Simulation summary

copper(001) slab (Fm-3m, no. 225), t_film = 7.1 Å | r2SCAN+rVV10 (remark: doubtful: it includes the strain energy of another functional's geometry) | surface energy 2.0 J/m^2; vs experiment: Cu (Fm-3m): mean surface energy = 1.65 J/m² (solid-vapour)
fluorite-type Al2Cu(110) slab (Fm-3m, no. 225), t_film = 10.1 Å | PET-OMAD-S (machine-learned potential) | surface energy 1.4 J/m^2
zinc blende gallium antimonide(110) slab, t_film = 13.0 Å | LDA | surface energy 0.7 J/m^2
MgZnO2 (R-3m), (11-20) surface, 6.0 Å film | MACE-MPA-0 (machine-learned potential) | surface energy 1.7 J/m^2
HfO6Sr2Ti(100) slab (I4/m, no. 87), t_film = 11.2 Å | PBEsol | surface energy 1.2 J/m^2
Ba2ScTaS6 (R-3), (11-20) surface, 14.1 Å film | WC (remark: doubtful: it includes the strain energy of another functional's geometry) | surface energy 0.5 J/m^2
hexagonal niobium diboride(11-20) slab, t_film = 9.3 Å | LDA (remark: doubtful: it includes the strain energy of another functional's geometry) | surface energy 3.2 J/m^2
InAl2PAs2 (Imm2), (100) surface, 6.1 Å film | PBE | surface energy 0.7 J/m^2